{"compound": "AsBiCs2Sr2", "space_group": "P4mm, tetragonal", "method": "r2SCAN+rVV10", "magnetic moment [Bohr magnetons per atom]": 0.00}
{"compound": "Cl6NaRb2Sc", "space_group": "Fm-3m, cubic", "method": "r2SCAN+rVV10", "atomic volume [Å³ per atom]": 27.1}
{"compound": "CdF6LuRb", "space_group": "P-3, trigonal", "method": "r2SCAN meta-GGA", "E_f [eV atom⁻¹]": -3.35}
{"compound": "K3VO4", "space_group": "I-42m", "method": "r2SCAN meta-GGA", "density [g/cc]": 2.60, "E_coh [eV atom⁻¹]": 4.64}
{"compound": "Rb2BrF", "space_group": "R-3m", "method": "r2SCAN+rVV10", "density [g/cc]": 3.79, "energy relative to competing phases [meV/atom]": 54, "E_coh [eV atom⁻¹]": 3.40}
{"compound": "Ru2Si2Sm", "space_group": "I4/mmm, tetragonal", "method": "r2SCAN meta-GGA", "bulk modulus K [GPa]": 151}
{"compound": "AsClSr2", "space_group": "P21/c, monoclinic", "method": "r2SCAN meta-GGA", "calculated smallest direct band-gap energy Eg,dir [eV]": 2.43}
{"compound": "Na2LiP", "space_group": "P63/mmc", "method": "LAK", "magnetic moment [Bohr magnetons per atom]": 0.00}
{"compound": "BaCl2O6", "space_group": "Fdd2, orthorhombic", "method": "r2SCAN meta-GGA", "E_f [eV atom⁻¹]": -0.87, "experiment": "BaCl2O6 (phase not stated): formation enthalpy = -181.7 kcal/mol (298 K)"}
{"compound": "Ni16Si6Ti7", "space_group": "Fm-3m, cubic", "system": "compare: mixture", "method": "DFT-LDA", "LDA equilibrium volume [Å³ per atom]": 11.52, "LDA formation energy [eV atom⁻¹]": -0.717}
{"compound": "Cu2ZnO4", "space_group": "I41/a", "method": "r2SCAN meta-GGA", "atomic volume [Å³ per atom]": 10.2}
{"compound": "Ag3Cl8Co", "space_group": "R-3, rhombohedral", "method": "r2SCAN+U", "magnetic moment [Bohr magnetons per atom]": 0.50}